DFT results

EtOH adsorbed on a free monolayer of MoS2, with one top S in 16 missing, molecular adsorption, coverage 0.72 nm⁻² by r2SCAN+rVV10 -> deformation energy of the surface 0.00 eV, deformation energy of the adsorbate 0.00 eV, interaction energy of the deformed adsorbate and surface -0.36 eV, nonlocal dispersion term of the adsorption energy -0.22 eV
α-cristobalite SiO2(101) with 4.9 Si-CH3 per nm² and adsorbed CO, coverage 0.61 per nm², reacted: C2H3O (with CH3 from the surface, on Si) by ωB97M-V//r2SCAN+rVV10 (remark: not checked against measurements; other products may be lower) -> reactive adsorption energy from the gas (negative if exothermic) 0.16 eV
clean molybdenum (110) versus OH-terminated amorphous TiO2 (4.1 OH/nm²), initial uptake of MoO2Cl2 after the inhibitor 3-hexyne (100 Pa; a layer with a one-molecule gap in each cell wherever it stays), at 10 Pa precursor by transition-state theory on rev-vdW-DF2//r2SCAN+rVV10 (no better than guessing on published processes) (remark: this method missed its lab check on sticking probabilities; first steps on ideal surfaces, not a film's selectivity; one patch of a glass that a learned potential made; this approach missed its lab check on selectivity; uptake on Mo(110) may be too high; uptake on TiO2 is rough) -> log10 of the uptake rate on Mo(110) over that on TiO2 (250 °C) 0.0, log10 of the uptake rate on Mo(110) over that on TiO2 (400 °C) 0.4, log10 of the uptake rate on Mo(110) over that on TiO2 (550 °C) 1.1
a-Ta2O5 with a surface OH coverage of 4.7 per nm², reaction Mo(C6H6)2 → Mo(C6H6)* + C6H6, A = 1.27 nm², P = 10 Pa by transition-state theory on HSE06-D3(BJ)//r2SCAN+rVV10 (remark: r2SCAN+rVV10 missed its lab check on sticking probabilities; a lower path may exist; a structure isn't fully relaxed; one patch of a glass that a learned potential made; the products lie above the transition state; the slab has a lower form; with estimated vibrations) -> log10 of the rate constant of the reaction from the adsorbed state in s⁻¹ (250 °C) -7.4
gaseous TeOF, name: fluorooxotellurium by binary-encounter-Bethe (BEB) theory on Hartree-Fock orbitals with an ωB97M-V threshold (remark: not checked against measurements) -> peak total electron-impact ionization cross section 6.14 Å², electron energy at the peak of the ionization cross section 84 eV
a-Si3N4 with an areal density of 4.3 per nm² for NH2 and 4.3 per nm² for NH, reaction C2H2N3* + H* → triazole at a full inhibitor layer of 1,2,4-triazole (bound by triazole + NH2* → C2H2N3* + NH3; 3.4 per nm²), A = 1.16 nm² per cell by transition-state theory on optB88-vdW//r2SCAN+rVV10 (remark: r2SCAN+rVV10 missed its lab check on layers' densities and losses; a higher saddle may lie on the way; its edge-sharing tetrahedra may be unusually reactive; one patch of a glass that a learned potential made; the slab has a lower form) -> Arrhenius activation energy of the forward reaction (250 °C) 1.67 eV, log10 of the rate constant of the forward reaction in s⁻¹ (250 °C) -3.5
Ti-substituted Hf0.5Zr0.5O2 with the tetragonal P42/nmc structure and an Ti cation fraction of 37.5%, zero external stress, random alloy modelled by one Ti12Hf10Zr10O64 SQS by r2SCAN+rVV10 (remark: the tetragonal cell is distorted, and is tetragonal only on average) -> effective coordination number of O 2.8, mean bond length of O 2.038 Å
H2S adsorbed on bare Cu(110), coverage 0.93 per nm², intact by vdW-DF2 (remark: the same calculation in r2SCAN+rVV10 missed its lab check) -> adsorption energy (negative if bound) -0.41 eV
SiCl3N(CH3)2 adsorbed on Si-terminated CoSi2(111) by r2SCAN+rVV10//rev-vdW-DF2 (remark: the same calculation in rev-vdW-DF2 missed its lab check) -> adsorption energy (negative if bound) -0.66 eV, formation energy (against CH4(g), NH3(g), SiH4(g), HCl(g) and H2(g)) -1.67 eV
AlH3(N(CH3)3)/Co(0001) by rev-vdW-DF2 -> shortest bond from adsorbate Al to surface Co 2.30 Å, shortest bond from adsorbate H to surface Co 1.60 Å, Al-N bond length within the adsorbate 2.00 Å, C-N bond length within the adsorbate 1.49 Å, longest Al-H bond length within the adsorbate 1.83 Å
the reaction cyclo[C(C(C)(CH2))CHCHC(CH2)CHCH]* → cyclo[C(C(C)(CH))CHCHC(CH2)CHCH]* + H* on Ru(0001) by harmonic transition-state theory on rev-vdW-DF2 (remark: this method missed its lab check on barriers) -> log10 of the forward rate constant in s⁻¹ (200 °C) 7.1, log10 of the forward rate constant in s⁻¹ (300 °C) 8.2, log10 of the forward rate constant in s⁻¹ (400 °C) 9.0, log10 of the backward rate constant in s⁻¹ (300 °C, per site at unit coverages) 8.2
ZnF2(110) with one added ZnF2 unit, reaction Zn* + 2 F* + HCl(g) → ZnFCl(g) + HF(g) at the added Zn atom (originally bonded to 5 F), 1.65 nm² cell by rev-vdW-DF2//r2SCAN+rVV10 (remark: r2SCAN+rVV10 missed its lab check on which materials etch) -> overall reaction energy per atom removed 1.17 eV